Calculated properties

Au / AM05 / elastic constant C44: 37.14 GPa [lab value: C44 42 GPa (fcc)]
MoTe2, freestanding sheet / RPBE / lowest optical phonon at the zone centre (negative if imaginary): 107.0 cm⁻¹
Mg2Cd3Hg3S8 [P222, No. 16] / DFT-r2SCAN / volume: 24.9 Å³/atom
WReS3Te [P3m1, No. 156] / SCAN / density of states within about 0.2 eV of the Fermi level: 0.311 states/eV per atom / spin polarisation near the Fermi level: 38.27 % / largest spin moment on one atom: 0.505 μB